Computed values

decomposition of chemisorbed or physisorbed CH₃NHCH₂CH to surface-bound CH₃NCH₂CH and H on Ni/Si-terminated NiSi(111) by RPBE//rev-vdW-DF2 (remark: the surface itself rearranges; the barrier may be far too high, as the path may not begin at the reactant's lowest pose) -> activation energy (E_a) relative to the adsorbed reactant state 1.03 eV
Ru(0001), with a quarter layer of O in hcp hollows (2×2), reaction Hf(NMe2)4 → Hf(NMe2)3* + NMe2* (dissociative adsorption), 1.01 nm² cell by transition-state theory on r2SCAN+rVV10 (remark: this method missed its lab check on barriers; crowded by its periodic images) -> log k (base 10, s⁻¹) referenced to the adsorbed state, T = 100 °C 10.4, log k (base 10, s⁻¹) referenced to the adsorbed state, T = 200 °C 11.0, log k (base 10, s⁻¹) referenced to the adsorbed state, T = 300 °C 11.3, log k (base 10, s⁻¹) referenced to the adsorbed state, T = 400 °C 11.6
clean W(110) surface, bis(cyclopentadienyl)dihydridomolybdenum adsorbed on a full inhibitor layer of butanethiol (bound by BuSH → C4H9* + S* + ½ H2; 2.7 per nm²), in-plane cell area 1.48 nm² by optB88-vdW//r2SCAN+rVV10 (remark: not checked against measurements) -> molecular ΔE_ads (negative for binding) -0.87 eV
clean NiAl(110), surface Al atom (bonded to 6 Ni and 4 Al, and to C of the adsorbate; level with the adsorbate-free surface's top heavy atom) beside reacted GaEt3 (split into C4H10Ga (on Al and Ni) and C2H5 (on Al and Ni)), 1.08 nm⁻² coverage by PBEsol ΔSCF on r2SCAN+rVV10 geometries (remark: its lab check passed, but had no case like this; its calibration, in a metal, may not carry over; other products may be lower) -> Al 2p3/2 core-level binding energy (CLBE, Fermi-level reference, aligned to one measured peak) 72.52 eV